First-principles data

| Compound | Symmetry | Method | Result |
|---|---|---|---|
| potassium nitrite (KNO2) | #8 | r²SCAN + SOC | spin splitting of the valence band 0.00 meV; energy separation of the spin-split conduction bands 0.00 meV |
| AlSr2Te5Y | #36 | r²SCAN + SOC | spin splitting of the valence band 0.00 meV; valence-band spin-splitting coefficient α 0.07 eV Å; energy separation of the spin-split conduction bands 0.00 meV |
| B2 sodium hydride | - | r²SCAN + SOC | spin splitting of the valence band 0.00 meV; valence-band spin-splitting coefficient α 0.00 eV Å; energy separation of the spin-split conduction bands 0.00 meV; linear spin-splitting coefficient of the conduction band 0.00 eV Å |
| Na2P2Th | #164 | r²SCAN + SOC | spin splitting of the valence band 0.00 meV; valence-band spin-splitting coefficient α 0.00 eV Å; energy separation of the spin-split conduction bands 0.00 meV; linear spin-splitting coefficient of the conduction band 0.00 eV Å |
| C4H10Cl4S2Te | #4 | r²SCAN + SOC | spin splitting of the valence band 6 meV; energy separation of the spin-split conduction bands 22 meV; linear spin-splitting coefficient of the conduction band 0.15 eV Å |
| NaC3O3N3H3Cl | #194 | r²SCAN + SOC | spin splitting of the valence band 0.00 meV; valence-band spin-splitting coefficient α 0.00 eV Å; energy separation of the spin-split conduction bands 0.00 meV; linear spin-splitting coefficient of the conduction band 0.00 eV Å |
| Cs2F6IrNa | #166 | r²SCAN + SOC | spin splitting of the valence band 0.00 meV; valence-band spin-splitting coefficient α 0.00 eV Å; energy separation of the spin-split conduction bands 0.00 meV; linear spin-splitting coefficient of the conduction band 0.00 eV Å |
| C11H9F2N3O | #2 | r²SCAN + SOC | spin splitting of the valence band 0.00 meV; valence-band spin-splitting coefficient α 0.00 eV Å; energy separation of the spin-split conduction bands 0.00 meV; linear spin-splitting coefficient of the conduction band 0.00 eV Å |
| BiCl6KPb | #163 | r²SCAN + SOC | spin splitting of the valence band 0.00 meV; valence-band spin-splitting coefficient α 0.00 eV Å; energy separation of the spin-split conduction bands 0.00 meV; linear spin-splitting coefficient of the conduction band 0.00 eV Å |
| Al2Cl8InTl | #148 | r²SCAN + SOC | spin splitting of the valence band 0.00 meV; valence-band spin-splitting coefficient α 0.00 eV Å; energy separation of the spin-split conduction bands 0.00 meV; linear spin-splitting coefficient of the conduction band 0.00 eV Å |
| Ag4S5Ti | #79 | r²SCAN + SOC | spin splitting of the valence band 6 meV; energy separation of the spin-split conduction bands 0.00 meV; linear spin-splitting coefficient of the conduction band 0.13 eV Å |
| Na2O4PdPt | #10 | r²SCAN + SOC | spin splitting of the valence band 0.00 meV; valence-band spin-splitting coefficient α 0.00 eV Å; energy separation of the spin-split conduction bands 0.00 meV; linear spin-splitting coefficient of the conduction band 0.00 eV Å |